DFT results

According to LAK with a full core hole on r2SCAN geometries, an O atom (neighbours Zn at 1.93 Å (which has 5 O), Ga at 1.94 Å (3 O), Zn at 2.10 Å (4 O), Zn at 2.10 Å (4 O); 3.27 Å from the defect) at an O vacancy (charge 0; the missing O was bonded to 2 Ga and 2 Zn; nearest metals Zn at 1.5 Å, Ga at 1.5 Å, Zn at 2.3 Å, Ga at 2.3 Å and Ga at 3.5 Å) in amorphous In-Ga-Zn oxide (In:Ga:Zn = 1:3:2) (1 eV broadening, energy scale calibrated to ZnO's measured peak) (remark: such values missed their lab check; a learned potential made the glass) has an oxygen K-edge XAS onset (0.25 Mb cross-section threshold) of 532.03 eV, an intensity-weighted mean energy of the O K-edge absorption (528–548 eV) of 538.56 eV, an O K-edge NEXAFS peak position (1st of 2) of 534.9 eV and an E_peak (O K-edge XAS, 2nd of 2 peaks) of 544.2 eV.

At the r2SCAN with a full core hole level, an O atom (neighbours Zn at 2.00 Å (which has 4 O), In at 2.10 Å (6 O), In at 2.22 Å (6 O), In at 2.22 Å (6 O)) in amorphous InGaZnO4 (cooled at 270 K/ps) (defect-free, quenched sample 6, 1 eV broadening, energy scale calibrated to ZnO's measured peak) (remark: such values missed their lab check; a learned potential made the glass) shows an oxygen K-edge XAS onset (0.25 Mb cross-section threshold) of 532.02 eV, an intensity-weighted mean energy of the O K-edge absorption (528–548 eV) of 538.31 eV, an O K-edge NEXAFS peak position (1st of 2) of 533.9 eV and an E_peak (O K-edge XAS, 2nd of 2 peaks) of 538.0 eV.